DFT results

compound; system; method; remark; result
bare (001) surface of C54-TiSi2; Cl atom (bonded to Ti of the surface) of reacted SiMe2Cl2 (split into C2H6ClSi (on Si and Ti) and Cl (on Ti)), coverage 0.64 per nm²; r²SCAN+rVV10; "the thin slab distorts; the surface is metastable, as it has a lower form; other products may be lower"; "bond length Cl-Ti (to the surface) 2.28 Å; height above the adsorbate-free surface's top heavy atom 2.4 Å"
amorphous Al2O3 with 7.2 OH per nm²; "Cl atom (in Cl3Ti; bonded to Ti; one of 3 alike) of the adsorbed product of the step O-H* + TiCl4 → O-TiCl3* + HCl, coverage 0.90 per nm²"; r²SCAN+rVV10; "one small patch, and a learned potential made the glass; the surface is metastable, as it has a lower form; the product may have lower forms"; "bond length Cl-Ti 2.23 Å; height above the adsorbate-free surface's top heavy atom 0.5 Å"